Computed values

According to hybrid DFT (HSE06), H-type lanthanum pyrosilicate has a ΔE_f of -3.4 eV atom⁻¹.